Simulation summary

[mBEEF] NiAgAs (space group F4̄3m): computed E_g = 0.0 eV
[SCAN] Pd₂AuTl (space group P4/mmm): computed E_g = 0.0 eV
[r²SCAN+D3(BJ)-ATM] C₈H₈O₂Te₂ (space group P1̄): computed E_g = 0.4 eV
[HSE06@PBE] ordered Sn₀.₆₂₅Ge₀.₃₇₅O (space group P4mm), -2.4% biaxial strain in the (001) plane: computed E_g = 0.7 eV